DFT results

According to transition-state theory on optB88-vdW//r²SCAN+rVV10, (cyclopentadienyl)tris(dimethylamido)hafnium adsorbed on a full inhibitor layer of butyl(dimethylamino)dimethylsilane (bound by SiMe2(nBu)(NMe2) + H* → SiC6H15* + C2H7N; 2.1 per nm²) on amorphous SiO₂ surface with an OH density of 4.1 nm⁻² (1.45 nm² cell, gas at 10 Pa) (remark: not checked against measurements; one patch of a glass that a learned potential made; the slab has a lower form; with estimated vibrations) has a log10 θeq of the intact molecule at 250 °C, neglecting reactions of -5.5.

According to transition-state theory on ωB97M-V//r²SCAN+rVV10, HfCl4 adsorbed on a full inhibitor layer of trimethoxy(propyl)silane (bound by Si(nPr)(OMe)3 + H* → SiC5H13O2* + CH4O; 2.5 per nm²), less one molecule per cell, on amorphous HfO₂ surface with an OH density of 6.7 nm⁻² (1.19 nm² cell, gas at 10 Pa) (remark: not checked against measurements; one patch of a glass that a learned potential made; with estimated vibrations) has a log10 θeq of the intact molecule at 250 °C, neglecting reactions of 0.0.

According to transition-state theory on r²SCAN+rVV10, tricarbonyl(trimethylenemethane)ruthenium adsorbed on a full inhibitor layer of benzotriazole (bound by benzotriazole → C6H5N3*; 1.9 per nm²), less one molecule per cell, on clean (0001) facet of Ru (1.57 nm² cell, gas at 10 Pa) (remark: not checked against measurements; with estimated vibrations) has a log10 θeq of the intact molecule at 250 °C, neglecting reactions of 0.0.

According to transition-state theory on rev-vdW-DF2//r²SCAN+rVV10, Mo(C6H6)2 adsorbed on a full inhibitor layer of bis(dimethylamino)dimethylsilane (bound by SiMe2(NMe2)2 → SiC4H12N* + C2H6N*; 1.3 per nm²), less one molecule per cell, on clean (110) facet of W (1.48 nm² cell, gas at 10 Pa) (remark: not checked against measurements; a structure isn't fully relaxed; with estimated vibrations) has a log10 θeq of the intact molecule at 250 °C, neglecting reactions of 0.0.

At the transition-state theory on rev-vdW-DF2//r²SCAN+rVV10 level, methoxo(methyl)bis(methylcyclopentadienyl)hafnium adsorbed on a full inhibitor layer of butylphosphonic acid (bound by BuPO3H2 → PC4H10O3* + ½ H2; 5.4 per nm²), less one molecule per cell, on clean (111) facet of Cu (1.48 nm² cell, gas at 10 Pa) (remark: not checked against measurements; the reference layer relaxed to a lower form; with estimated vibrations) shows a log10 θeq of the intact molecule at 250 °C, neglecting reactions of -10.7.

At the transition-state theory on optB88-vdW//r²SCAN+rVV10 level, bis(ethylbenzene)molybdenum adsorbed on a full inhibitor layer of butylphosphonic acid (bound by BuPO3H2 → PC4H10O3* + ½ H2; 5.9 per nm²) on clean (110) facet of Mo (1.54 nm² cell, gas at 10 Pa) (remark: not checked against measurements; with estimated vibrations) shows a log10 θeq of the intact molecule at 250 °C, neglecting reactions of -8.7.

At the transition-state theory on rev-vdW-DF2//r²SCAN+rVV10 level, bis(ethylbenzene)molybdenum adsorbed on a full inhibitor layer of butanethiol (bound by BuSH → C4H9S* + ½ H2; 5.6 per nm²) on bare TiN(100) (1.78 nm² cell, gas at 10 Pa) (remark: not checked against measurements; a structure isn't fully relaxed; its electronic state is in doubt; the reference layer relaxed to a lower form; with estimated vibrations) shows a log10 θeq of the intact molecule at 250 °C, neglecting reactions of -10.1.

According to transition-state theory on optB88-vdW//r²SCAN+rVV10, H2 adsorbed on amorphous Si3N4 with 4.3 NH2 and 4.3 NH per nm², carrying the product of N-H* + Ru(EtCp)2 → N-Ru(EtCp)* + EtCpH (1.16 nm² cell, gas at 10 Pa) (remark: not checked against measurements; one patch of a glass that a learned potential made; the precursor's own reaction is doubtful; the slab has a lower form) has a log10 θeq of the intact molecule at 250 °C, neglecting reactions of -7.4.

According to transition-state theory on optB88-vdW//r²SCAN+rVV10, RuO4 adsorbed on amorphous Al₂O₃ surface with an OH density of 7.2 nm⁻² (1.11 nm² cell, gas at 10 Pa) (remark: not checked against measurements; includes a surface proton's move; one patch of a glass that a learned potential made; the slab has a lower form) has a log10 θeq of the intact molecule at 250 °C, neglecting reactions of -4.4.